DFT results

α-cristobalite SiO2(101) with 4.9 single silanols per nm², reaction O-H* + MoOCl4 → O-MoOCl3* + HCl, 1.63 nm² cell, gas at 10 Pa by transition-state theory on HSE06-D3(BJ)//r2SCAN+rVV10 (remark: r2SCAN+rVV10 missed its lab check on sticking probabilities; a lower path may exist) => Arrhenius activation energy for reaction from the adsorbed state (250 °C) 0.67 eV, log10 k_fwd (k_fwd in s⁻¹, adsorbed reactant) at 250 °C 6.5, log10 of the rate constant of the reverse reaction in s⁻¹ at 250 °C 7.3, log10 of the reactive sticking probability at 250 °C -2.4